DFT results

Crystal; System; Theory; Remark; Desorption rate constant at 200 °C, log10(k/s⁻¹); Desorption rate constant at 300 °C, log10(k/s⁻¹); Desorption rate constant at 400 °C, log10(k/s⁻¹)
Al(dmap)I2 adsorbed on Al/Cu-terminated η2-CuAl(001) (axes b < c < a); dmap: 1-dimethylamino-2-propoxide; detailed balance with unit sticking on optB88-vdW//rev-vdW-DF2; "the same calculation in rev-vdW-DF2 missed its lab check on binding energies; some starts fell apart, so it may be short-lived"; -7.5; -2.9; 0.3
Al-terminated D0₂₃-ZrAl3(110) with adsorbed Al(CH3CH(CH2)CH3)F2; -; detailed balance with unit sticking on rev-vdW-DF2; this method missed its lab check on binding energies; -4.4; -0.5; 2.2
CH3CH(CH3)NCHCH3 on the Al-terminated (100) surface of NiAl; -; detailed balance with unit sticking on rev-vdW-DF2; this method missed its lab check on binding energies; -6.6; -2.2; 0.8
N2 on the Al-terminated (10-11) surface of Ni2Al3; -; detailed balance with unit sticking on RPBE//rev-vdW-DF2; the same calculation in rev-vdW-DF2 missed its lab check on binding energies; 12.8; 13.5; 13.9
Al(CH3CH(CH2)CH3)3 adsorbed on Al/Ru-terminated RuAl(110); -; detailed balance with unit sticking on optB88-vdW//rev-vdW-DF2; the same calculation in rev-vdW-DF2 missed its lab check on binding energies; -8.8; -3.8; -0.3
CH3CH2CHCH2* on Ir(100); -; detailed balance with unit sticking on r2SCAN+rVV10//rev-vdW-DF2; the same calculation in rev-vdW-DF2 missed its lab check on binding energies; -4.0; -0.3; 2.4
CHCCHO* on Rh(100); -; detailed balance with unit sticking on optB88-vdW//rev-vdW-DF2; the same calculation in rev-vdW-DF2 missed its lab check on binding energies; -21.5; -14.3; -9.4